(100)-oriented Sr<sub>2</sub>Sc<sub>2</sub>Bi<sub>2</sub>S surface (I4/mmm, tetragonal), 7.3 Å thin film; HISS; computed band-gap energy 0.00 eV
Zr<sub>3</sub>RhCo<sub>2</sub>Ga<sub>3</sub>, (10-10) film, thickness: approx. 12 Å, indexing: ordered cell, substitution: Mn for outermost Co; DFT-HSE06; computed band-gap energy 0.00 eV
Pt5Ag4 (I4/mmm), (100) surface, 8.5 Å film; HISS; computed band-gap energy 0.00 eV
Cd4SnS5 (I4/mmm), (001) surface, 13.6 Å film; SOGGA; computed band-gap energy 0.00 eV
(100)-oriented LaRuAsO surface (P4/nmm, tetragonal), 6.1 Å thin film; PBEsol+DMFT; computed band-gap energy 0.00 eV
(110)-oriented VCr<sub>2</sub>Mn surface (F-43m, cubic), 8.0 Å thin film; DFT-r2SCAN (remark: doubtful); computed band-gap energy 0.00 eV
(11-20)-oriented Hf<sub>2</sub>ZrN<sub>2</sub> surface (R3m, rhombohedral), 6.4 Å thin film; DFT-PBEsol; computed band-gap energy 0.00 eV
MgHfSb (P4/nmm, tetragonal); HSE12; computed band-gap energy 0.00 eV
Nb2NiGe2 (C2/m), (100) surface, 12.8 Å film; HSE12s; computed band-gap energy 0.00 eV
CaCu2GaGe (Imm2), (010) surface, 12.2 Å film; DFT-HSE06; computed band-gap energy 0.00 eV
Sc<sub>4</sub>Co<sub>3</sub>Ga (P4/mmm, tetragonal); rMS-RPBEl; computed band-gap energy 0.00 eV
(001)-oriented Sr<sub>3</sub>Au<sub>4</sub>Cu<sub>2</sub> surface (C2/m, monoclinic), 8.4 Å thin film; r2SCAN+D3(BJ)-ATM+SOC; computed band-gap energy 0.00 eV
(100)-oriented Ga<sub>6</sub>PAs<sub>5</sub> surface (C2, monoclinic), 11.9 Å thin film; DFT-r2SCAN; computed band-gap energy 1.23 eV
Zn<sub>5</sub>In<sub>2</sub>Te<sub>8</sub> (I-4m2, tetragonal); DFT-HSE06; computed band-gap energy 1.49 eV
(001)-oriented MnIr<sub>4</sub> surface (I4/m, tetragonal), 7.6 Å thin film; DFT-PBEsol (remark: not the ground state); computed band-gap energy 0.00 eV
(100)-oriented potassium tin tribromide surface (Cmcm, orthorhombic), 4.3 Å thin film; HISS; computed band-gap energy 3.37 eV
(100)-oriented TiCo surface (Pnma, orthorhombic), 10.4 Å thin film; DFT-HSE06; computed band-gap energy 0.00 eV; vs measured: bulk TiCo (Pm-3m): band gap 0 eV (a metal, no gap)
Ag<sub>3</sub>Zn<sub>2</sub>F<sub>8</sub> (C2/m, monoclinic); DFT-HSE06; computed band-gap energy 0.00 eV
NaMnSi2O6 (C2/c), (110) surface, 12.6 Å film; HISS; computed band-gap energy 3.41 eV
(100)-oriented Fr<sub>4</sub>RbBr<sub>5</sub> surface (Immm, orthorhombic), 7.7 Å thin film; DFT-HSE06; computed band-gap energy 4.27 eV
MnGeSe4 (P2/m), sheet, 1 layer; DFT (LDA); computed band-gap energy 0.00 eV
Mo<sub>4</sub>S<sub>5</sub>Se<sub>2</sub>Te (Pm, monoclinic), sheet, 3 ML; HSE06+D3; computed band-gap energy 1.06 eV
(100)-oriented Ti<sub>2</sub>Pt surface (I4/mmm, tetragonal), 11.0 Å thin film; DFT-HSE06; computed band-gap energy 0.00 eV
BiSeCl (P21/m); HSE06+D3(BJ); computed band-gap energy 1.62 eV